Calculated properties

Within r2SCAN+D3(BJ), rhombohedral Bi3SbSe6 [R3m] is found to have a formation energy of -0.4 eV/atom.
tetragonal InGa2P3 [I-4m2] (-2.4% (001) biaxial strain) was studied in PET-OMat-S (machine-learned potential), where its lowest ω_opt(Γ) (< 0 if imaginary) equals 70.12 cm^-1, its average lattice thermal conductivity at 300 K equals 44.26 W m⁻¹ K⁻¹, its κL (⊥ c, 300 K) equals 49.54 W m⁻¹ K⁻¹ and its isotopically pure lattice thermal conductivity κ_pure at 300 K, averaged over x, y and z equals 46.11 W m⁻¹ K⁻¹.